LiBaPuS<sub>3</sub> (P2<sub>1</sub>/m) by r²SCAN+rVV10 → b-axis electron effective mass 1.8 m0, m<sub>e</sub>*[100] 6.8 m0, electron effective mass perpendicular to the ab plane 31 m0
Sc(ClO<sub>4</sub>)<sub>2</sub>(OH)·H<sub>2</sub>O (P2<sub>1</sub>/c) by r²SCAN+rVV10 → electron mass in a direction 17° away from the perpendicular to the b–c plane 9.8 m0
Li<sub>3</sub>Ca<sub>2</sub>IrO<sub>6</sub> (C2/m) by r2SCAN meta-GGA → electron m* at 5° relative to the a–b plane normal 7.3 m0, b-axis electron effective mass 7.3 m0, electron mass 5° off the a-axis 12 m0
TlPb2NpCl8 (Pmmm) by r²SCAN+rVV10 → m<sub>e</sub>*[100] 11 m0, b-axis electron effective mass 24 m0